DFT results

Zr (zirconium) (P6_3/mmc), cleavage along the (0001) plane, interlayer spacing 2.58 Å at the cleavage plane / DFT (r2SCAN) (remark: r2SCAN probably overstates the clean faces' magnetism) / rigid-body separation energy E_sep at a crack opening of 1.05 Å 1.405 J/m2 / rigid-body separation energy E_sep at a crack opening of 1.4 Å 2.005 J/m2 / rigid-body separation energy E_sep at a crack opening of 1.9 Å 2.650 J/m2 / rigid-body separation energy E_sep at a crack opening of 2.6 Å 3.181 J/m2 / rigid-body separation energy E_sep at a crack opening of 3.6 Å 3.470 J/m2 / unrelaxed cleavage energy at full separation 3.531 J/m2
MoSi2 (moly disilicide) (I4/mmm), (001) cleavage with Ti replacing Mo atoms at the fracture plane, C11b structure, 2.44 Ti per nm² or 1 per 4 primitive cells of the plane, charge-neutral cell, cleaved between atomic planes 1.33 Å apart, Si-terminated on both sides / DFT (r2SCAN) / rigid-body separation energy E_sep at a crack opening of 2.2 Å 4.483 J/m2 / unrelaxed cleavage energy at full separation 4.844 J/m2
BeTe (beryllium telluride) (F-43m), cleavage along the (111) plane, fracture surfaces ending in Be and Te layers respectively, originally 2.45 Å apart / DFT (r2SCAN) / rigid-body separation energy E_sep at a crack opening of 0.15 Å 0.057 J/m2 / rigid-body separation energy E_sep at a crack opening of 0.3 Å 0.193 J/m2 / rigid-body separation energy E_sep at a crack opening of 0.45 Å 0.368 J/m2 / rigid-body separation energy E_sep at a crack opening of 0.6 Å 0.562 J/m2 / rigid-body separation energy E_sep at a crack opening of 0.66 Å 0.641 J/m2 / rigid-body separation energy E_sep at a crack opening of 0.8 Å 0.824 J/m2
Rh (metallic rhodium) (Fm-3m), (111) cleavage with Te replacing Rh atoms at the fracture plane, Γ_Te = 4.0 nm⁻² (1 per 4 primitive 2D cells), cell charge q = 0, cleaved between atomic planes spaced by 2.19 Å / DFT (r2SCAN) / rigid-body separation energy E_sep at a crack opening of 0.25 Å 0.331 J/m2 / rigid-body separation energy E_sep at a crack opening of 0.45 Å 0.820 J/m2 / rigid-body separation energy E_sep at a crack opening of 0.65 Å 1.322 J/m2 / rigid-body separation energy E_sep at a crack opening of 0.9 Å 1.871 J/m2 / rigid-body separation energy E_sep at a crack opening of 1.4 Å 2.629 J/m2 / rigid-body separation energy E_sep at a crack opening of 2.2 Å 3.164 J/m2
TiSi2 (titanium disilicide) (Cmcm), cleavage along the (010) plane, C49 structure, axes a < c < b, cleaved across a 1.57 Å interplanar gap, both faces Si-terminated / DFT (r2SCAN) / rigid-body separation energy E_sep at a crack opening of 0.15 Å 0.122 J/m2 / rigid-body separation energy E_sep at a crack opening of 0.3 Å 0.424 J/m2 / rigid-body separation energy E_sep at a crack opening of 0.45 Å 0.822 J/m2 / rigid-body separation energy E_sep at a crack opening of 0.55 Å 1.108 J/m2 / rigid-body separation energy E_sep at a crack opening of 0.6 Å 1.252 J/m2 / rigid-body separation energy E_sep at a crack opening of 0.8 Å 1.805 J/m2
CoSi2 (Fm-3m), cleavage through a sheet of Sb on Si sites in the (111) plane, fluorite-type structure, 2.05 Sb per nm² or 1 per 4 primitive cells of the plane, neutral cell, cut between atomic planes 1.53 Å apart, with Si outermost on both sides / DFT (r2SCAN) / rigid-body separation energy E_sep at a crack opening of 0.25 Å 0.361 J/m2 / rigid-body separation energy E_sep at a crack opening of 0.45 Å 0.867 J/m2 / rigid-body separation energy E_sep at a crack opening of 0.65 Å 1.370 J/m2 / rigid-body separation energy E_sep at a crack opening of 0.9 Å 1.902 J/m2 / rigid-body separation energy E_sep at a crack opening of 1.4 Å 2.528 J/m2 / rigid-body separation energy E_sep at a crack opening of 2.2 Å 2.777 J/m2
Ge (germanium) (Fd-3m), (111) cleavage with Sn replacing Ge atoms at the fracture plane, Γ_Sn = 1.79 nm⁻² (1 per 4 primitive 2D cells), cell charge q = 0, cleaved between atomic planes spaced by 2.46 Å / DFT (r2SCAN) / rigid-body separation energy E_sep at a crack opening of 0.25 Å 0.184 J/m2 / rigid-body separation energy E_sep at a crack opening of 0.45 Å 0.478 J/m2 / rigid-body separation energy E_sep at a crack opening of 0.6 Å 0.723 J/m2 / rigid-body separation energy E_sep at a crack opening of 0.65 Å 0.805 J/m2 / rigid-body separation energy E_sep at a crack opening of 0.9 Å 1.200 J/m2 / rigid-body separation energy E_sep at a crack opening of 1.4 Å 1.837 J/m2
Re (rhenium) (P6_3/mmc), cleavage along the (0001) plane, interlayer spacing 2.23 Å at the cleavage plane / DFT (r2SCAN) (remark: in r2SCAN the structure is unstable, or nearly so, even before it's strained) / rigid-body separation energy E_sep at a crack opening of 0.15 Å 0.200 J/m2 / rigid-body separation energy E_sep at a crack opening of 0.3 Å 0.680 J/m2 / rigid-body separation energy E_sep at a crack opening of 0.45 Å 1.299 J/m2 / rigid-body separation energy E_sep at a crack opening of 0.54 Å 1.695 J/m2 / rigid-body separation energy E_sep at a crack opening of 0.6 Å 1.960 J/m2 / rigid-body separation energy E_sep at a crack opening of 0.8 Å 2.805 J/m2